At the r²SCAN level, an O vacancy holding one H in amorphous InGaZnO4 of low density (5.53 g/cm³) (charge -1, with H bonded to Ga at 1.54 Å, and 2.86 Å from the nearest O) (remark: a learned potential made the glass; this method's wavenumbers just missed their lab check) shows a highest harmonic wavenumber of H of 1973 cm-1 and a Bader charge of H of -0.37 e. At the r²SCAN level, H interstitial in amorphous In-Ga-Zn-O (In:Ga:Zn = 1:1:2) (Zn–H–Zn bridge in charge state -1, bonds of 1.66 and 1.83 Å, min. H···O separation 2.42 Å) (remark: a learned potential made the glass; this method's wavenumbers just missed their lab check) shows a highest harmonic wavenumber of H of 1382 cm-1 and a Bader charge of H of -0.44 e. According to r²SCAN, H interstitial in amorphous In-Ga-Zn-O (In:Ga:Zn = 3:2:1) (q = -1, H bound to Ga (1.69 Å), In (2.10 Å) and In (2.13 Å), with its nearest O at 2.34 Å) (remark: a learned potential made the glass; this method's wavenumbers just missed their lab check) has a highest harmonic wavenumber of H of 1541 cm-1 and a Bader charge of H of -0.50 e. At the r²SCAN level, an O vacancy filled by one H in amorphous In-Ga-Zn oxide, In:Ga:Zn atomic ratio 2:1:1 (Ga–H–Ga bridge in charge state -1, bonds of 1.63 and 1.79 Å, min. H···O separation 2.41 Å) (remark: a learned potential made the glass; this method's wavenumbers just missed their lab check) shows a highest harmonic wavenumber of H of 1743 cm-1 and a Bader charge of H of -0.45 e. At the r²SCAN level, an O vacancy filled by one H in amorphous In-Ga-Zn oxide, In:Ga:Zn atomic ratio 5:1:6 (charge: +1, H–Ga bond: 1.63 Å, H–Zn bond: 1.72 Å, nearest O to H: 2.67 Å) (remark: a learned potential made the glass; this method's wavenumbers just missed their lab check) shows a highest harmonic wavenumber of H of 1738 cm-1 and a Bader charge of H of -0.44 e. According to r²SCAN, an O vacancy filled by one H in amorphous In-Ga-Zn oxide, In:Ga:Zn atomic ratio 4:2:3 (charge state +1, H–In bond lengths 1.92, 2.28 and 2.34 Å, nearest H–O distance 2.63 Å) (remark: a learned potential made the glass; this method's wavenumbers just missed their lab check) has a highest harmonic wavenumber of H of 1253 cm-1 and a Bader charge of H of -0.50 e. According to r²SCAN, an O vacancy filled by one H in amorphous In-Ga-Zn oxide, In:Ga:Zn atomic ratio 5:1:3 (charge -1, with H bonded to In at 1.74 Å, Zn at 1.98 Å, In at 2.34 Å, and 2.44 Å from the nearest O) (remark: a learned potential made the glass; this method's wavenumbers just missed their lab check) has a highest harmonic wavenumber of H of 1702 cm-1 and a Bader charge of H of -0.41 e. At the r²SCAN level, H interstitial in amorphous In-Ga-Zn-O (In:Ga:Zn = 1:2:1) (charge: -1, H–Zn bond: 1.61 Å, H–In bond: 2.17 Å, nearest O to H: 2.42 Å) (remark: a learned potential made the glass; this method's wavenumbers just missed their lab check) shows a highest harmonic wavenumber of H of 1612 cm-1 and a Bader charge of H of -0.46 e.